[one-shot HSE06 on r2SCAN+rVV10 orbitals and geometries] free-standing (010) slab of polar orthorhombic (Pca21) HfO₂ with 6 cation layers, polar axis ∥ c, adsorbate-free (remark: not checked against measurements; it may have no barrier to the lower form; only metastable): surface energy per unit area (mean of both faces) = 1.93 J/m², E − E(bulk monoclinic P21/c) = 601.4 meV per cation
[HSE06 on r2SCAN+rVV10 geometries] a free-standing (001) film of 2 cation layers cut from tetragonal (P42/nmc) Hf0.5Zr0.5O2, indexed on a 3.6 × 3.6 × 5.2 Å cell, Hf and Zr in alternate planes, with 2 H2O taken up on each face per 26 Å² cell (remark: the same calculation in r2SCAN+rVV10 missed its lab check; it may have no barrier to the lower form; only metastable): surface energy per unit area (mean of both faces, relative to the crystal and free H2O at 0 K) = 0.13 J/m²